{"formula": "an extra Hf atom in amorphous Si3N4", "case": "charge +2, Fermi level at mid-gap, mean over cells' lowest sites", "xc": "PBEsol on r2SCAN geometries", "remark": "not checked against measurements; a learned potential made the glass; the guest binds to a flaw of the glass in some cells", "solution energy referenced to bulk Hf [eV]": 0.29, "E_sol (ref. free Hf atom) [eV]": -6.77}
{"formula": "ditungsten carbide", "sg": "P-31m, No. 162", "case": "fluorine trapped by the tungsten vacancy, F with 3 W and 1 C neighbors, incl. W vacancy formation, μ_F from HF with H2 as product, μ_W from pure W", "xc": "RPBE on rescaled r2SCAN geometries", "remark": "not checked against measurements", "E_sol (no ZPE) [eV]": 2.79, "solution energy E_sol with r²SCAN ZPE [eV]": 2.74}
{"formula": "tantalum nitride", "sg": "P-6m2, No. 187", "case": "chlorine trapped by the tantalum vacancy, Cl with 6 N and 7 Ta neighbors, incl. vacancy formation, μ_Cl from HCl with H2 released, μ_Ta from pure Ta", "xc": "r2SCAN+rVV10 on rescaled r2SCAN geometries", "remark": "not checked against measurements", "E_sol (no ZPE) [eV]": 7.97, "solution energy E_sol with r²SCAN ZPE [eV]": 7.97}
{"formula": "an extra Mo atom in amorphous GeSe", "case": "charge +5, Fermi level at mid-gap, mean over cells' lowest sites", "xc": "r²SCAN", "remark": "not checked against measurements; a learned potential made the glass", "solution energy referenced to bulk Mo [eV]": 2.60, "E_sol (ref. free Mo atom) [eV]": -3.02}